Computed values

| compound | space group | functional | volume [Å³/atom] |
|---|---|---|---|
| TiLi | P4/nmm | DFT-r2SCAN | 19 |